Calculated properties

## copper germanide (Cu$_5$Ge$_2$) [R3m]
r²SCAN results
spectral position of the reflectivity minimum: 560 nm
reflectance at the local minimum of the reflection spectrum: 31 %

## BaPtSb [P-6m2]
r2SCAN+rVV10 results
spectral position of the reflectivity minimum: 400 nm
reflectance at the local minimum of the reflection spectrum: 17 %

## intermetallic Sc$_3$NiRh$_2$Sn$_3$ [P$\bar{6}$2m]
r²SCAN results
spectral position of the reflectivity minimum: 550 nm
reflectance at the local minimum of the reflection spectrum: 47 %

## intermetallic Ta$_4$NbMo [C2/m]
r²SCAN results
spectral position of the reflectivity minimum: 520 nm
reflectance at the local minimum of the reflection spectrum: 48 %

## scandium manganese silicide (Sc$_2$MnSi$_3$) [P6$_3$/mmc]
r²SCAN results
spectral position of the reflectivity minimum: 700 nm
reflectance at the local minimum of the reflection spectrum: 44 %

## tantalum molybdenum silicide (Ta$_6$Mo$_5$Si) [Immm]
r²SCAN results
spectral position of the reflectivity minimum: 400 nm
reflectance at the local minimum of the reflection spectrum: 53 %

## Sc2RhIn8 [P4/mmm]
r²SCAN results
spectral position of the reflectivity minimum: 400 nm
reflectance at the local minimum of the reflection spectrum: 55 %

## manganese iridium boride (Mn$_2$Ir$_6$B) [Fm$\bar{3}$m]
r²SCAN results
spectral position of the reflectivity minimum: 530 nm
reflectance at the local minimum of the reflection spectrum: 56 %

## intermetallic Ba$_2$ZnSn$_3$ [Fmmm]
r²SCAN results
spectral position of the reflectivity minimum: 450 nm
reflectance at the local minimum of the reflection spectrum: 41 %

## zirconium gallium silicide (ZrGaSi) [Cmcm]
r²SCAN results
spectral position of the reflectivity minimum: 720 nm
reflectance at the local minimum of the reflection spectrum: 44 %

## Ba2Pd4SnBi3 [P-4m2]
r2SCAN+rVV10 results
spectral position of the reflectivity minimum: 500 nm
reflectance at the local minimum of the reflection spectrum: 24 %

## barium strontium copper silicide (BaSrCuSi$_3$) [Fmmm]
r²SCAN results
spectral position of the reflectivity minimum: 660 nm
reflectance at the local minimum of the reflection spectrum: 35 %

## intermetallic Ca$_4$ScZn$_5$ [P4/mmm]
r²SCAN results
spectral position of the reflectivity minimum: 610 nm
reflectance at the local minimum of the reflection spectrum: 43 %

## TmCu2In [No. 225]
r²SCAN results
spectral position of the reflectivity minimum: 440 nm
reflectance at the local minimum of the reflection spectrum: 40 %

## radium silver oxide (RaAgO$_2$) [P4/mmm]
r²SCAN results
spectral position of the reflectivity minimum: 490 nm
reflectance at the local minimum of the reflection spectrum: 9 %

## intermetallic YZrRu$_2$ [P4/mmm]
r²SCAN results
spectral position of the reflectivity minimum: 470 nm
reflectance at the local minimum of the reflection spectrum: 41 %

## intermetallic LaMg$_{11}$Cu [C2/m]
r²SCAN results
spectral position of the reflectivity minimum: 440 nm
reflectance at the local minimum of the reflection spectrum: 72 %

## intermetallic Mo$_4$Zn$_5$ [I4/mmm]
r²SCAN results
spectral position of the reflectivity minimum: 510 nm
reflectance at the local minimum of the reflection spectrum: 52 %

## zirconium rhodium arsenide (Zr$_2$Rh$_5$As) [Pbam]
r²SCAN results
spectral position of the reflectivity minimum: 420 nm
reflectance at the local minimum of the reflection spectrum: 52 %

## intermetallic TaRh$_3$Zn$_2$ [Cmmm]
r²SCAN results
spectral position of the reflectivity minimum: 570 nm
reflectance at the local minimum of the reflection spectrum: 47 %

## intermetallic YZr$_2$Ga [Cmcm]
r²SCAN results
spectral position of the reflectivity minimum: 520 nm
reflectance at the local minimum of the reflection spectrum: 45 %

## Li2ScHfPd2In2 [P-4m2]
r²SCAN results
spectral position of the reflectivity minimum: 510 nm
reflectance at the local minimum of the reflection spectrum: 42 %

## niobium copper gallium carbide (Nb$_4$CuGaC$_2$) [P$\bar{6}$m2]
r²SCAN results
spectral position of the reflectivity minimum: 600 nm
reflectance at the local minimum of the reflection spectrum: 45 %

## calcium silver silicide (Ca$_5$Ag$_2$Si$_2$) [Cmce]
r²SCAN results
spectral position of the reflectivity minimum: 560 nm
reflectance at the local minimum of the reflection spectrum: 38 %

## titanium silver boride (TiAgB) [R$\bar{3}$m]
r²SCAN results
spectral position of the reflectivity minimum: 450 nm
reflectance at the local minimum of the reflection spectrum: 38 %

## Sr2Au3Ga4Si [P-4m2]
r²SCAN results
spectral position of the reflectivity minimum: 420 nm
reflectance at the local minimum of the reflection spectrum: 49 %

## intermetallic TiCrMn$_2$ [Fm$\bar{3}$m]
r²SCAN results
spectral position of the reflectivity minimum: 420 nm
reflectance at the local minimum of the reflection spectrum: 37 %

## intermetallic Ca$_4$Ni$_3$Cu [Pmm2]
r²SCAN results
spectral position of the reflectivity minimum: 600 nm
reflectance at the local minimum of the reflection spectrum: 49 %

## ScInAl [P-6m2]
r²SCAN results
spectral position of the reflectivity minimum: 420 nm
reflectance at the local minimum of the reflection spectrum: 49 %

## Sc2HfPd3 [Cmmm]
r²SCAN results
spectral position of the reflectivity minimum: 440 nm
reflectance at the local minimum of the reflection spectrum: 22 %

## lanthanum copper gold antimonide (La$_4$CuAu$_2$Sb$_8$) [I$\bar{4}$2m]
r2SCAN+rVV10 results
spectral position of the reflectivity minimum: 700 nm
reflectance at the local minimum of the reflection spectrum: 41 %

## intermetallic TbGa$_2$ [P6/mmm]
r²SCAN results
spectral position of the reflectivity minimum: 430 nm
reflectance at the local minimum of the reflection spectrum: 43 %